DFT results

Q: What does DFT (r2SCAN) give for Fe₄Ir₃Ga (P6̄m2)?
A: The elastic shear modulus is 95 GPa and the elastic modulus (E) is 247 GPa.

Q: What does r2SCAN+U give for AlV2O4 (I41/amd)?
A: The elastic shear modulus is 84 GPa and the elastic modulus (E) is 223 GPa.

Q: What does DFT (r2SCAN) give for Fe₅Be₅GaSi₄ (I4)?
A: The elastic shear modulus is 93 GPa and the elastic modulus (E) is 241 GPa.

Task: estimate the DFT (r2SCAN) result for Bi₂RuO₅ (P2₁/c).
Answer: elastic shear modulus 32 GPa and elastic modulus (E) 83 GPa

Task: estimate the DFT (r2SCAN) result for Ti₂V₄CoGa₃ (R3̄m).
Answer: elastic shear modulus 57 GPa and elastic modulus (E) 149 GPa

Q: What does r2SCAN+U give for NiSeO₃ (Pnma)?
A: The elastic shear modulus is 65 GPa and the elastic modulus (E) is 165 GPa.

Q: What does DFT (r2SCAN) give for Be₂Sb₂O₇ (P1̄)?
A: The elastic shear modulus is 84 GPa and the elastic modulus (E) is 215 GPa.

Q: What does DFT (r2SCAN) give for Ni₂RhIn₃ (Cmmm)?
A: The elastic shear modulus is 55 GPa and the elastic modulus (E) is 143 GPa.